Calculated properties

With HSE06, we obtain for substitutional Zn on an Al site near the amorphous Al₂O₃/amorphous In₃GaZn₂O₈ interface (distance to interface 2 = 0.7 Å, in a-Al₂O₃, O coordination number 5) (remark: one site in one model; this method missed its lab check) an isotropic O-17 hyperfine coupling of the atom with the most spin (charge state 0) of -26.0 MHz.